AgLaCu in P4/nmm by DFT-r2SCAN -> volumetric mass density 7.573 g/cm³, average distance from each atom to its closest neighbor 2.864 Å, cell length a 4.202 Å, lattice parameter c 7.709 Å, mean bond length between the Ag site and its 8 nearest neighbours 2.871 Å